First-principles data

formula, space group, case, functional, remark, result
"H3PO4-mediated aqueous cleavage of the Hf-O bond, doped/mixed HfO2 cluster model Hf(OH)3-OZr(OH)3", -, "3 extra explicit H2O, [etchant] = 1 M, incoming ligand coordinates to the metal first", r2SCAN-D4/SMD//B3LYP-D4, "this method missed its lab check; includes the metal's uptake of water; the metal may hold too few waters; forms with a further bridge, which can be much lower, were left out", "Gibbs energy of the reactant complex relative to the separated reactants (25 °C) -95.9 kJ/mol; Gibbs energy of the first transition state relative to the separated reactants (Hf-O forms, 25 °C) -88.7 kJ/mol; Gibbs energy of the first intermediate relative to the separated reactants (with the bond whole and a new group other than water on the metal, 25 °C) -140.8 kJ/mol; Gibbs energy of the second intermediate relative to the separated reactants (with the bond whole and a new group other than water on the metal, 25 °C) -108.4 kJ/mol; Gibbs energy of the third transition state relative to the separated reactants (Hf-O breaks, 25 °C) -92.7 kJ/mol; Gibbs energy of the product complex relative to the separated reactants (25 °C) -118.6 kJ/mol"
bare Co(0001), -, "ordered monolayer of the carboxylic acid C13H23F3O2 (R-COOH → RCOO* + ½ H2, R = 12,12,12-trifluorododecyl)", optB88-vdW on rev-vdW-DF2 geometries, "not checked against measurements; a small difference, which magnifies errors", "reaction energy per added molecule (on going from 3.17 to 3.81 per nm², negative if favourable) -2.5 eV; reaction energy per added molecule (on going from 3.81 to 4.76 per nm², negative if favourable) -2.7 eV"
vanadium nitride (VN), No. 187, "vacancy-mediated Si diffusion, on the N sublattice, in a pair with one N vacancy", PBEsol on r2SCAN geometries, not checked against measurements; a structure wasn't relaxed in its final electronic state, solute-vacancy binding energy (positive if they attract) 0.45 eV
gaseous CuC5F6HN2 in the saturated vapor over solid Cu3(C5HF6N2)3 (C5HF6N2 has SMILES FC(F)(F)c1cc(C(F)(F)F)[n-]n1), -, "crystalline molecular solid, P-1 symmetry, primitive-cell Z = 2", r2SCAN+rVV10//rev-vdW-DF2, the same calculation in rev-vdW-DF2 missed its lab check on differences between like compounds; melting and decomposition are ignored; a very soft mode may overstate the entropy and pressure, mole fraction (at the temperature where the vapor pressure is 1 Torr) 6.1e-16
H diffusion along the Σ3 (112)[1-10] symmetric tilt grain boundary in bcc W, -, -, r2SCAN, this method missed its lab check, segregation energy from its most stable site in bulk W (negative if bound) -0.65 eV
Ru substituting for Si at the coincidence interface of tetragonal MoSi2(110) with Ta-terminated WC-type TaN(0001), -, "most favorable segregation site, 1 solute per 0.71 nm², supercell with 4:9 surface cells, rotation angle 0.1°, in-plane strains in TaN of 2.8% and 2.5%", r2SCAN, "an idealized interface, with no sites tried inside the TaN; may not be fully relaxed", shortest Ru-Si distance from the solute 2.45 Å; shortest Ru-Ta distance from the solute 2.55 Å; shortest Ru-Mo distance from the solute 2.72 Å; Bader charge of the Ru solute -0.90 e; Hirshfeld magnetic moment of the Ru solute 0.00 μB; Voronoi volume of the Ru solute 14.4 Å³
SiH3SiHSiH3 adsorbed on the Co/Si-terminated (100) surface of CoSi precovered with 3.2 Me-amd per nm², -, "1.56 nm² cell, Me-amd: N,N'-dimethylacetamidinate", rev-vdW-DF2, the layer has a lower arrangement that the search missed, net Bader charge on the adsorbate -0.34 e; work function change on adsorption 0.40 eV; highest harmonic wavenumber of the adsorbate 2180 cm-1
V_O near the a-La2O3/a-SiO2 interface, -, "depth in a-La2O3 = 2.4 Å, relative to interface 1", TASK, one site in one model; the glass itself may hold the carrier; a broken-symmetry spin state; the same calculation in HSE06 missed its lab check, transition level above valence band of amorphous La2O3 (-1/-2) 4.31 eV